First-principles data

According to r²SCAN+rVV10//rev-vdW-DF2, the reaction MoOCl3* → MoOCl2* + Cl* on Mo(110) (remark: the same calculation in rev-vdW-DF2 missed its lab check; it probably has a faster way to split) has an activation barrier from the adsorbed reactant of 0.24 eV and an energy of the transition state relative to the gas-phase reactant of -5.58 eV.

According to r²SCAN+rVV10, an unsupported (011) nanosheet comprising 12 cationic layers of m-ZrO2 (P21/c) (bare) (remark: not checked against measurements) has a surface stress along the cell's 5.13 Å edge (positive if tensile) of -1.31 N/m, a surface stress perpendicular to the cell's 5.13 Å edge (positive if tensile) of 2.11 N/m and a magnitude of the shear surface stress along the cell's 5.13 Å edge of 0.25 N/m.